1. (001) Al2Ge2O7 surface in C2/c, no. 15, slab thickness = 9.1 Å: HSE06@PBE ionization energy 9.3 eV
2. SnGeSSe in P21/m: rev-vdW-DF2 electron effective mass 0.21 electron masses
3. (11-20) La3GeS2 surface in P-3m1, no. 164, slab thickness = 8.5 Å: r²SCAN density of states within about 0.2 eV of the Fermi level 0.467 states/eV per atom
4. Hf2Ta2CN3 in P-3m1: PET-OMat-S (machine-learned potential) formation energy -1.3 eV per atom
5. Al4CuNi2Pt in P4mm, no. 99: GGA-PBEsol (remark: without LO-TO splitting) highest zone-center phonon 371 cm⁻¹
6. In2SiS3 in P-1, no. 2, nanosheet, 1-layer slab: MS0 (remark: doubtful: it includes the strain energy of another functional's geometry) formation energy -0.4 eV per atom
7. Ir3CoTa4Ge4 in R3m, no. 160: r²SCAN volume 18 Å³ per atom
8. (110) Ru4NbHf5 surface in P4/mmm, no. 123, slab thickness = 9.1 Å: r²SCAN work function 4.3 eV
9. GaIr4La2As3 in P-4m2, no. 115, neutral La vacancy defect, 30-atom supercell: GGA-PBEsol density of states within about 0.4 eV of the Fermi level 0.530 states/eV per atom
10. ScIn2GaN4 in Cm, (010) surface, 8.0 Å film: r²SCAN work function 4.4 eV
11. (110) Ni2V3 surface in I4/mmm, no. 139, slab thickness = 7.0 Å: GGA-PBEsol surface energy 3.0 J/m²
12. Rb2SeBr4 in I4/mmm, no. 139, I replacing Br, on 1 of 16 sublattice sites: HSE substitution energy 0.4 eV
13. Cu4IrNb in F-43m, no. 216, Pd replacing Cu, on 1 of 16 sublattice sites: PET-OMat-S (machine-learned potential) substitution energy 0.3 eV
14. Pd2RhV2 in I4/mmm, no. 139: MACE-MPA-0 (machine-learned potential) volume 14 Å³ per atom
15. SnFe5 in P-3m1, no. 164, neutral Sn-on-Fe antisite (next to 8 Fe and 3 Sn), Sn-rich limit, 36-atom supercell: HSE (remark: doubtful: it includes the strain energy of another functional's geometry) formation energy 2.5 eV
16. ZrS2 in R-3m, no. 166, nanosheet, 2-layer stack: r2SCAN+D3(BJ) hole mass (harmonic mean over directions) 0.286 m_e
17. (10-10) BiPd2 surface in P-62m, no. 189, slab thickness = 20.0 Å: HSEsol theoretical band gap 0.0 eV; vs measured: bulk BiPd2 (B8_1, P63/mmc): band gap = 0 eV (a metal, no gap)
18. (101) Cu2BeI4 surface in I-42m, no. 121, slab thickness = 15.8 Å: r2SCAN+D4 ionization energy 5.4 eV
19. AlMo4W2Ti in R-3m, no. 166, neutral Ti vacancy defect, 32-atom supercell: GGA-PBEsol density of states within about 0.4 eV of the Fermi level 0.860 states/eV per atom
20. (11-20) Cu2AgSr surface in R3m, no. 160, slab thickness = 4.3 Å: DFT-LDA theoretical band gap 0.0 eV
21. Zr3Se4Te2 in C2/m, no. 12, nanosheet, 1-layer slab: r2SCAN+D3(BJ) ionization energy 5.2 eV
22. Os3O6Br5Cl in Fmm2: rev-vdW-DF2 (remark: doubtful: it relaxed to a cell whose proportions differ from the given one's by over 8%) density of states within about 0.4 eV of the Fermi level 0.693 states/eV per atom, energy of mixing from OsO2Cl2 and OsO2Br2 in the I4/mmm structure 0.003 meV/atom
23. CoPt3Ni2 in C2/m, (100) surface, 12.9 Å film: r²SCAN (remark: doubtful: it includes the strain energy of another functional's geometry) surface energy 1.6 J/m²
24. TcSrO3 in C2/m, no. 12: r²SCAN volume 15 Å³ per atom
25. CoNbTe2 in P3m1, no. 156, nanosheet, 2-layer stack: LAK theoretical band gap 0.0 eV
26. Sn4Ti6Hf in R-3m, no. 166, neutral Ti-on-Hf antisite, supercell size: 44 atoms, reference: pure elements: r²SCAN formation energy 0.4 eV
27. ZnLi2Cu2Au4 in C2/m, no. 12: r²SCAN density 12.38 g/cm³, mean distance to the nearest neighbour 2.637 Å, lattice constant a 11.82 Å, lattice constant b 3.917 Å, lattice constant c 6.101 Å, β of the conventional cell 109.2 °
28. BiAg2SbF8 in I4/mmm, no. 139: r²SCAN formation energy -2.1 eV per atom
29. (010) Ag2TeS3 surface in Cc, no. 9, slab thickness = 11.4 Å: GGA-PBEsol surface energy 0.3 J/m²
30. Si8CGe7 in Pm, Ga substituting for Si (site 4 of 8), 6.25% Ga: TM density of states within about 0.4 eV of the Fermi level 0.138 states/eV per atom
31. Mg3Ga2SnO8 in Cm, neutral Ga vacancy (site 2 of 2), 28-atom cell: GGA-PBEsol net spin moment of the cell 3 μB, largest spin moment on one atom 0.569 μB
32. Al4Co6Rh3Ag3 in Cm, no. 8: PET-OMat-S (machine-learned potential) (remark: doubtful: the cell and its end members may not have kept one structure) energy of mixing from Rh3Co3Al2 and Ag3Co3Al2 in the Pm structure 82.32 meV/atom